DFT results

Task: estimate the r2SCAN+rVV10 result for InSeF (C2/m).
Answer: B0 30 GPa

Task: estimate the DFT-r2SCAN result for zinc chloroborate boracite.
Answer: V/N 9.2 A^3/atom